Q: What does HSE06-D3(BJ)//r2SCAN+rVV10 with a ωB97M-V cluster correction give for the reaction O-Nb(OEt)4* + H2O → O-Nb(OH)(OEt)3* + EtOH (co-reactant's ligand exchange; following O-H* + Nb(OEt)5 → O-Nb(OEt)4* + EtOH; the grafted Nb is bonded to one O and one OH of the surface) on hydroxylated α-cristobalite SiO2(101) (single silanols, 4.9 OH/nm²) (calculated in a cell of 1.63 square nanometers) (remark: r2SCAN+rVV10 missed its lab check on barriers)?
A: The activation barrier (from the adsorbed state) is 0.31 eV, the transition-state energy (relative to the separated reactants) is -0.48 eV and the reverse barrier (from the adsorbed products) is 0.30 eV.

Task: estimate the r2SCAN+rVV10 result for the reaction GeH3(g) + H* → GeH4(g) (abstraction by a radical) at a surface Ge atom on (2×1) phase of H-covered Ge(001) (cell cross-section 2.56 nm² parallel to the surface) (remark: this method missed its lab check on barriers; no saddle was found; the barrier from the intact adsorbed state is unknown).
Answer: activation barrier (from the start of the path) 0.00 eV and overall barrier (largest rise from any state to a later one, desorption included) 0.23 eV

Q: What does rev-vdW-DF2//r2SCAN+rVV10 give for the etch step (*N)SiF3 + HF(g) → *NH + SiF4(g) (HF breaking the last Si-N back bond, with a neighbouring group of the surface as the proton's relay; once the site has reacted with 2 HF; the site also has a dative bond to *NH2) on β-Si3N4(10-10) with a mixed termination of 4.5 NH2 nm⁻² and 4.5 NH nm⁻² (computational cell spanning 1.32 nm² in the surface plane) (remark: r2SCAN+rVV10 missed its lab check on barriers)?
A: The activation barrier (from the adsorbed state) is 1.45 eV, the transition-state energy (relative to the separated reactants) is 0.65 eV, the reverse barrier (from the adsorbed products) is 1.37 eV and the overall barrier (largest rise from any state to a later one, desorption included) is 1.45 eV.

Task: estimate the HSE06-D3(BJ)//r2SCAN+rVV10 with a ωB97M-V cluster correction result for the reaction CH3* + H* → CH4(g) (recombinative desorption) at two top atoms that face each other across a trough (Si-CH3 and Si-H) on otherwise H-covered Si(110) (1.25 nm² cell) (remark: r2SCAN+rVV10 missed its lab check on barriers).
Answer: activation barrier (from the start of the path) 3.26 eV